Simulation summary

Zr3Cu9Al2 [Immm] was studied in DFT-r2SCAN, where its ε″ (interband, 0.5 eV) equals 104, its ε″ (interband, 0.75 eV) equals 61, its ε″ (interband, 1 eV) equals 41, its ε″ (interband, 1.25 eV) equals 28, its ε″ (interband, 1.5 eV) equals 22 and its ε″ (interband, 2 eV) equals 17.

Within DFT-r2SCAN, Hf4C2BiSb [P-6m2] is found to have an ε″ (interband, 3 eV) of 12 and an ε″ (interband, 5 eV) of 12.

Within DFT-r2SCAN, CaZn2Ga6 [P4/mmm] is found to have an ε″ (interband, 3 eV) of 14 and an ε″ (interband, 5 eV) of 2.4.

NiPd2Pt2 [R-3m] was studied in DFT-r2SCAN, where its ε″ (interband, 0.5 eV) equals 95, its ε″ (interband, 0.75 eV) equals 75, its ε″ (interband, 1 eV) equals 52, its ε″ (interband, 1.25 eV) equals 38, its ε″ (interband, 1.5 eV) equals 29 and its ε″ (interband, 2 eV) equals 20.

Hf10Ga6C [P-31m] was studied in DFT-r2SCAN, where its ε″ (interband, 3 eV) equals 13 and its ε″ (interband, 5 eV) equals 8.3.

La3Ag2In2 [C2/m] was studied in DFT-r2SCAN, where its ε″ (interband, 3 eV) equals 6.5 and its ε″ (interband, 5 eV) equals 7.4.

Within DFT-r2SCAN, ScNbW4 [F-43m] is found to have an ε″ (interband, 0.5 eV) of 12, an ε″ (interband, 0.75 eV) of 19, an ε″ (interband, 1 eV) of 33, an ε″ (interband, 1.25 eV) of 35, an ε″ (interband, 1.5 eV) of 34 and an ε″ (interband, 2 eV) of 33.

Within r2SCAN+rVV10, SmTe2 [P4/nmm] is found to have an ε″ (interband, 0.5 eV) of 4.4, an ε″ (interband, 0.75 eV) of 1.5, an ε″ (interband, 1 eV) of 1.4, an ε″ (interband, 1.25 eV) of 2.1, an ε″ (interband, 1.5 eV) of 3.2 and an ε″ (interband, 2 eV) of 3.7.

Within DFT-r2SCAN, La2NiPtP2 [P-6m2] is found to have an ε″ (interband, 0.5 eV) of 26, an ε″ (interband, 0.75 eV) of 12, an ε″ (interband, 1 eV) of 21, an ε″ (interband, 1.25 eV) of 23, an ε″ (interband, 1.5 eV) of 14 and an ε″ (interband, 2 eV) of 12.

YNiZnGa2 [I-4m2] was studied in DFT-r2SCAN, where its ε″ (interband, 3 eV) equals 11 and its ε″ (interband, 5 eV) equals 11.

Within r2SCAN+rVV10, Ba2Pt [R-3m] is found to have an ε″ (interband, 3 eV) of 3.1 and an ε″ (interband, 5 eV) of 4.0.

Ca2Ag3Ge2 [C2/m] was studied in DFT-r2SCAN, where its ε″ (interband, 3 eV) equals 11 and its ε″ (interband, 5 eV) equals 5.4.